{"formula": "Mg₂Ti₃Pd₁₇Au₆", "sg": "P1̄, #2", "case": "(001) face", "xc": "RPBE", "remark": "on (001), O next to Au and Pd, H to Pd", "RPBE dissociative adsorption energy of H₂O (adjacent fragments) [eV]": 1.28}